When a Ca substitutional on Mo in MoSi2 [I4/mmm] is calculated with DFT (r2SCAN), the net Bader charge of calcium is 1.10 e, the Ca magnetic moment is 0 μ_B, the relaxation volume ΔV_rel is 13.4 Å³, the nearest Ca–Si separation is 2.71 Å and the nearest Ca–Mo separation is 3.20 Å.

When Ca on Al's site next to N on O's site in α-Al2O3 [R-3c] (charge 0, atom: Ca with 5 O at 2.10 to 2.42 Å and 1 N at 2.21 Å, part of the defect) is calculated with DFT (r2SCAN), the net Bader charge on Ca in the ground state is 1.50 e.

We ran DFT (r2SCAN) on Ca on W's site in WN [Pm-3m] and found that its net Bader charge of calcium is 1.29 e, its Ca magnetic moment is 0 μ_B, its relaxation volume ΔV_rel is 7.2 Å³ and its nearest Ca–N separation is 2.20 Å.